Ir(cod)Cp adsorbed on Ir(111) precovered with 5.6 CO per nm², 1.61 nm² cell, cod: 1,5-cyclooctadiene
functional: rev-vdW-DF2
shortest C–Ir bond length between adsorbate and surface: 2.15 Å
d$_{max}$(Ir-C) within the adsorbate: 2.33 Å
r$_{max}$(C–C), adsorbate-internal bonds: 1.54 Å
r(C–H) within the adsorbate: 1.17 Å